Computed values

formula & space group & case & method & remark & CBM effective mass [m0] \\
\hline
NaIF$_{6}$ & R$\bar{3}$m & - & DFT-LDA & doubtful & 2.82 \\
carbon diselenide & P4$_{2}$/mnm & - & DFT-LDA & doubtful & 1.39 \\
BaBiCuS$_{3}$ & Cmcm & - & HLE16 & doubtful & 0.39 \\
AgSnGaF6 & P3 & - & r2SCAN+rVV10 & doubtful & 0.82 \\
AlB$_{4}$N$_{5}$ & I$\bar{4}$m2 & - & TASK & - & 0.46 \\
RbBrCl2 & R-3m & +2% biaxial strain in the (0001) plane & DFT-LDA & - & 0.88 \\
PbAs$_{2}$O$_{6}$ & P$\bar{3}$1m & fixed PbV$_{2}$O$_{6}$ cell & r2SCAN meta-GGA & - & 0.38 \\
As2S2Se & R3m & - & HSE06+D3 & - & 0.20 \\
KNbO3 & P4mm & - & TPSS & doubtful: the cells may differ in a second way, such as a distortion that only some of them made, so their differences needn't come from the stated change & 0.41 \\
CsBaP & F-43m & - & SCAN+rVV10 & doubtful & 0.27 \\
InGa$_{7}$Se$_{7}$S & P3m1 & pressure: 4.5 GPa & DFT-LDA & doubtful & 0.34 \\
Mg$_{7}$S$_{5}$Se$_{2}$ & R$\bar{3}$m & under biaxial strain of -0.8% in the (0001) plane & r2SCAN meta-GGA & - & 0.34 \\
sulfur & C2/c & shear strain of +4.5% between the [010] and [001] directions & TM & - & 0.54 \\
Cs3SbO4 & Imm2 & - & r2SCAN meta-GGA & - & 0.44 \\
Mg$_{2}$Cd$_{2}$ZnTe$_{5}$ & Imm2 & - & vdW-DF-cx & - & 0.11 \\
In$_{3}$GaAl$_{3}$P$_{7}$ & R3m & - & SCAN & - & 0.16 \\